| compound | symmetry | system | functional | remark | electronic density of states near the Fermi level (within about 0.4 eV) [states/eV per atom] |
|---|---|---|---|---|---|
| ZrCo<sub>6</sub>Ge<sub>6</sub> | P-31m, #162 | - | PW91 | - | 0.746 |
| Mg<sub>2</sub>PtSi | P6<sub>3</sub>/mmc, #194 | - | r²SCAN | - | 0.212 |
| LaSnPb<sub>2</sub> | P4/mmm, #123 | - | GGA-PBE | doubtful: the average over energy may be far from the value at the Fermi level itself, and can even change the other way | 0.622 |
| VSiC2 | R3m | Sc substituting for V, 1 in 7 | r²SCAN | - | 0.371 |
| D88 pentatitanium trisilicide | - | Ge<sub>Si</sub> center, 16.7% Ge | r²SCAN | - | 0.639 |
| Pd<sub>3</sub>RuPt<sub>2</sub>Si<sub>3</sub> | Amm2, #38 | - | vdW-DF-C09 | - | 0.474 |
| Nb<sub>2</sub>AsP | Imm2, #44 | - | AM05 | - | 0.277 |
| SnPb<sub>3</sub>Ge<sub>4</sub> | I-42m, #121 | - | GGA-PBE | - | 0.151 |
| CaHgBi | F-43m, #216 | Cd<sub>Hg</sub> center, 1 in 8 | GGA-PBEsol | - | 0.548 |
| NbAlN2 | P-3m1 | neutral Nb-on-Al antisite, under +2.4% of biaxial strain in the (0001) plane (on the ordered crystal's own axes), 36-atom cell | PW91 | - | 0.337 |
| Hf<sub>4</sub>TiC<sub>5</sub> | R-3m, #166 | - | GGA-PBEsol | - | 0.157 |
| SiMo<sub>4</sub>Ge<sub>7</sub> | Pm, #6 | Al<sub>Ge</sub> center (site 6 of 7), 7.14% Al | GGA-PBEsol | - | 0.194 |